α-quartz SiO2(10-10) covered with vicinal silanols at a density of 7.6 nm⁻², band of the O-H stretch of weakly hydrogen-bonded OH bonded to Si (3 modes per cell) at the reacting site before the step O-H* + HfCl4 → O-HfCl3* + HCl, cell covering 1.3 square nanometres
functional: PBEsol
remark: not checked against measurements
infrared intensity (per cell, field normal to the surface): 19 km/mol